Calculated properties

Compound & Case & Theory & Remark & Mean internuclear distance r of the bonds taking part in the stretch [angstrom] \\
\hline
amorphous SiO2 with 4.1 OH per nm² & band of the Si-O stretch of OH bonded to Si (mixed with the motion of the slab's own bonds; 4 modes per cell) at the reacting site before the step O-H* + SiMe3(OMe) → O-SiMe2(OMe)* + CH4, 1.5 nm² cell & GGA-PBEsol & one small patch, and a learned potential made the glass & 1.627 \\